{"compound": "perovskite calcium iridate", "method": "DFT (r2SCAN)", "energy of formation [eV/atom]": -1.86}
{"compound": "Ag2HgSnTe2Se2", "space_group": "C2", "method": "r²SCAN+rVV10", "energy of formation [eV/atom]": -0.20}
{"compound": "Tl2Nb2O7", "space_group": "Imma, no. 74", "method": "SCAN", "energy of formation [eV/atom]": -2.13}
{"compound": "Ta4Fe5Sb4", "space_group": "P-43m, no. 215", "method": "DFT (r2SCAN)", "energy of formation [eV/atom]": -0.04}
{"compound": "CuCdMnPtO6", "space_group": "Pmmm, no. 47", "method": "r²SCAN+rVV10", "energy of formation [eV/atom]": -1.28}
{"compound": "SiB4O8", "space_group": "I-42m, no. 121", "method": "DFT (r2SCAN)", "energy of formation [eV/atom]": -2.60}
{"compound": "RbBaBi", "space_group": "P-62m", "method": "DFT (r2SCAN)", "energy of formation [eV/atom]": -0.84}
{"compound": "Mo3SBr3", "space_group": "R-3, no. 148", "method": "DFT (r2SCAN)", "energy of formation [eV/atom]": -0.46}
{"compound": "TlGaO2", "space_group": "I-42d, no. 122", "method": "r²SCAN+rVV10", "energy of formation [eV/atom]": -1.57}
{"compound": "ZnSb", "space_group": "Pnnm", "experiment": "ZnSb (Pbca): formation enthalpy = -14.6 kJ/mol", "method": "DFT (r2SCAN)", "energy of formation [eV/atom]": -0.07}
{"compound": "Sn7Sb2Te2", "space_group": "R-3m", "method": "DFT (PBEsol)", "energy of formation [eV/atom]": -0.09}
{"compound": "PbInSeI", "space_group": "R3m, no. 160", "method": "r²SCAN+rVV10", "energy of formation [eV/atom]": -0.55}